Calculated properties

1. PbSiO4 (I-4): HSE06 calculated least direct gap 3.99 eV
2. GaAg2BSe4 (I-4): AFQMC on cohesion (against r²SCAN+rVV10) correction by AFQMC to the cohesive energy -0.14 eV per atom